Computed values

AlN, Au-for-Al substitution, charge -1, spin 1/2, about C3v symmetry, nucleus: Al with 4 N at 1.84 to 1.91 Å, 3.09 Å from the atom with the most spin, mean of 3 alike | DD-PBE0 on HSE06 geometries | ²⁷Al nuclear quadrupole coupling constant (NQCC): -3.10 MHz | net spin within the atom's Voronoi cell: 0.004 electrons
hydroxylated monoclinic ZrO2(-111), with 4.5 bridging OH per nm², Cl atom (bonded to Zr of the surface; accepting an H bond from O) of intact adsorbed Si(nPr)Cl3, coverage 0.75 per nm² | r2SCAN+rVV10 (remark: partly dissociated, with a bond stretched by over 18%; at best metastable, as a reacted form is lower; a bond of the surface opens) | Cl–Zr bond length to the surface: 2.67 angstrom | H-to-acceptor distance in the hydrogen bond received from oxygen: 2.54 angstrom | height along the surface normal, measured from the adsorbate-free slab's topmost heavy atom: 0.7 angstrom
CH2CNHCH adsorbed on Ni(111) | rev-vdW-DF2 (remark: this method missed its lab check) | E_form (ref. CH₄(g), NH₃(g), H₂(g)): 3.63 eV
reaction SiH3N(CH3)2* → N(CH3)2* + SiH3* on Co/Si-terminated CoSi(100) precovered with 3.2 Me-amd per nm², 1.56 nm² cell, Me-amd: N,N'-dimethylacetamidinate | harmonic transition-state theory on rev-vdW-DF2 (remark: this method missed its lab check on clean surfaces' barriers; the layer has a lower arrangement that the search missed; only an estimate, as no saddle converged; may be too fast, as any rise to the separated fragments isn't counted) | log10(reaction probability per collision from the gas) at 300 °C, site blocking by the layer ignored: -16.4